Computed values

| Formula | Case | Method | Remark | Result |
|---|---|---|---|---|
| a-In-Ga-Zn-O (In:Ga:Zn = 2:1:3) containing an H_i defect | q = -1, hydroxyl site: O coordinated by Zn (1.95 Å), Zn (2.03 Å), In (2.40 Å), next O 2.23 Å away from H | r2SCAN | a learned potential made the glass; this method's wavenumbers just missed their lab check | harmonic vibrational frequency of the O-H stretch 3670 cm⁻¹; d_O-H 0.970 Å; net Bader charge of H 0.59 e |
| SiCl3N(C(CH3)(NCH3))(CH3) adsorbed on Co/Si-terminated CoSi(100) | - | rev-vdW-DF2 | this method missed its lab check; a lower, chelated state may have been missed | E_ads (negative if bound) -1.27 eV; E_form relative to CH4, NH3, SiH4, HCl and H2 gases 0.19 eV |
| am-InGaZnO4 | O atom (bonded to 2 Ga and 1 Zn; to 1 Ga and 3 Zn without the defect; 3.95 Å from the defect) at an O vacancy (charge +2; the missing O was bonded to 1 In, 1 Ga and 1 Zn; nearest metals In at 2.1 Å, Zn at 2.2 Å, Ga at 2.4 Å, Zn at 2.9 Å and Zn at 3.0 Å) | LAK on r2SCAN geometries | such values missed their lab check; a learned potential made the glass | nuclear quadrupole coupling constant C_Q of ¹⁷O 3.85 MHz |
| gaseous SrCp2 | name: bis(cyclopentadienyl)strontium | binary-encounter-Bethe (BEB) theory on Hartree-Fock orbitals with an ωB97M-V threshold | not checked against measurements | peak total electron-impact ionisation cross-section 25.6 Å²; electron impact energy at maximum σ_ion 68 eV |
| sapphire (alumina) | P(i) defect, using elemental reference phases for the atomic chemical potentials | HSE06 | a lower state may be missing; not converged with the cell's size; not checked against measurements | formation energy (charge -3, Fermi level at VBM) 29.53 eV |
| Σ11 (995)/(-3 -3 13)[1-10] asymmetric tilt grain boundary in diamond-cubic Si | - | HSE06 | not checked against measurements; may not be converged | separation work 2.67 J/m2 |
| fcc copper | copper-vacancy-assisted migration of copper-site tungsten, path: the lowest for long-range travel | PBEsol | a rival form or path lies close; this method missed its lab check | diffusion barrier at -1.5% volume change under isotropic (hydrostatic) strain 1.129 eV; diffusion barrier at +1.5% volume change under isotropic (hydrostatic) strain 1.164 eV; diffusion barrier with -2% equibiaxial strain applied in the (111) plane (most favourable orientation) 1.040 eV; diffusion barrier with +2% equibiaxial strain applied in the (111) plane (most favourable orientation) 1.089 eV; minimum hopping barrier among orientations at ε = -1% under uniaxial stress σ ∥ [100] 1.101 eV; minimum hopping barrier among orientations at ε = +1% under uniaxial stress σ ∥ [100] 1.069 eV |
| gas-phase reaction Al(N(CH3)2)2(CH3) → Al(N(CH3)2)(CH3) + N(CH3)2 | - | CCSD(T)//PBE0-D3(BJ) | not checked against measurements | 298 K enthalpy of reaction 386.1 kJ mol⁻¹ |
| adsorbate-free anatase TiO2(101) | etch step *Ti + *OH + HF(g) → *Ti-F + H2O(g) (HF turning OH into H2O; once the site has reacted with 1 HF), in-plane supercell area: 1.16 nm2 | transition-state theory on r2SCAN+rVV10 | not checked against measurements; the barrier may be largely the molecule's release from another site; the products lie above the transition state | log10(rate/s⁻¹) per free site, from the gas at 1 Torr and 600 °C 4.9; log10 of the rate coefficient in s⁻¹ for crossing the activation barrier from the adsorbed state, 25 °C 6.8; log10 of the rate coefficient in s⁻¹ for crossing the activation barrier from the adsorbed state, 250 °C 9.5; log10 of the rate coefficient in s⁻¹ for crossing the activation barrier from the adsorbed state, 600 °C 10.9 |
| P42/nmc-phase ZrO2 whose cation sites are 9.38% Be and whose O sites are 4.69% vacant, the vacancies compensating the dopant | no applied stress, one SQS realization with cell contents Zr29Be3O61 | r2SCAN+rVV10 | the tetragonal cell is distorted, and is tetragonal only on average | volume/cation 33.34 Å³ |
| amorphous In-Ga-Zn-O (In:Ga:Zn = 1:1:4) | O atom (neighbours Ga at 1.84 Å (which has 4 O), Zn at 1.91 Å (4 O), Zn at 1.94 Å (4 O)), pristine, quenched model 4, 1 eV broadening, energies calibrated against the measured ZnO peak | LAK with a full core hole on r2SCAN geometries | such values missed their lab check; a learned potential made the glass | O K-edge absorption onset at a cross section of 0.25 Mb 532.04 eV; O K-edge XAS intensity-weighted average energy (IWAE, 528–548 eV) 538.60 eV; energy position of peak 1 of 2 in the O K-edge X-ray absorption near-edge structure 534.9 eV; O K-edge XAS peak position (peak 2 of 2) 537.0 eV |
| the 180° domain wall on (100) in tetragonal PbTiO3 | at +2% biaxial strain across the polar axis | HSE06 on r2SCAN+rVV10 geometries | not checked against measurements | computed VBM–CBM gap (of a single domain, on the supercell's k-mesh) 2.9 eV; computed VBM–CBM gap (with the walls, on the supercell's k-mesh) 3.1 eV; ΔE_VBM relative to a single domain -0.05 eV; CBM shift with respect to the single domain 0.13 eV |